Computed values

We ran HSE on Au2HgSiSSe3 (Cm) and found that its theoretical minimum direct energy gap is 1.613 eV.
We ran HSE on Ni3AuIn4 (Im-3m) and found that its average volume per atom is 16 Å3/atom.